DFT results

Ir(111), with a quarter layer of O in fcc hollows (2×2), after adsorbing 15.7 F per nm², 1.02 nm² cell | r2SCAN+rVV10 (remark: a rebuilt layer, which a real surface needn't reach) | number of back bonds broken in the simulation cell 23
I-covered (0.6 per nm²) rearranged C54-TiSi2(001), starting from the bare surface, surface area of 1.57 nm² per cell | r2SCAN+rVV10 | number of back bonds broken in the simulation cell 0
initially bare Ru(10-10), after adsorbing 1.1 H per nm², 0.92 nm² cell | r2SCAN+rVV10 (remark: r2SCAN+rVV10's magnetism here may be an artefact) | number of back bonds broken in the simulation cell 0
reconstruction of the clean β-phase Si3N4 (0001) face, decorated with 2.7 hydrogen adatoms per nm², surface area of 1.50 nm² per cell | r2SCAN+rVV10 | number of back bonds broken in the simulation cell 0
GaN(10-10) with one F on each top Ga and one H on each top N, after 2.0 N per nm² are each replaced by 3 F, surface area of 0.99 nm² per cell | r2SCAN+rVV10 (remark: a rebuilt layer, which a real surface needn't reach) | number of back bonds broken in the simulation cell 1
reconstructed alpha-cristobalite SiO2(101) slab with NH2, 4.9 HCl per nm² adsorbed, surface area of 1.63 nm² per cell | r2SCAN+rVV10 (remark: the surface is metastable, as it has a lower form) | number of back bonds broken in the simulation cell 0
initially bare ZrN(100) after substitution of 7.2 N per nm², each by 2 O, surface area of 0.84 nm² per cell | r2SCAN+rVV10 (remark: a rebuilt layer, which a real surface needn't reach) | number of back bonds broken in the simulation cell 2
initially bare tetragonal SrTiO3(001), TiO2-ended, after adsorbing 7.4 HF per nm², 1.21 nm² cell | r2SCAN+rVV10 (remark: a rebuilt layer, which a real surface needn't reach) | number of back bonds broken in the simulation cell 16
HBr-adsorbed rutile SnO2(110) (surface density 2.3 HBr nm⁻², no preadsorbed species), surface area of 1.29 nm² per cell | r2SCAN+rVV10 (remark: sensitive to the slab's thickness) | number of back bonds broken in the simulation cell 0
initially unpassivated niobium (110) surface with sulfur adsorbed to an areal density of 1.1 atoms/nm², surface area of 0.92 nm² per cell | r2SCAN+rVV10 | number of back bonds broken in the simulation cell 0
initially unpassivated silver (111) surface with fluorine adsorbed to an areal density of 13.9 atoms/nm², surface area of 0.86 nm² per cell | r2SCAN+rVV10 (remark: a rebuilt layer, which a real surface needn't reach) | number of back bonds broken in the simulation cell 29
AlN(0001), with three F for every four top Al atoms, after adsorbing 6.0 HF per nm², 1.00 nm² cell | r2SCAN+rVV10 (remark: a rebuilt layer, which a real surface needn't reach; the polar slab has an unscreened field) | number of back bonds broken in the simulation cell 10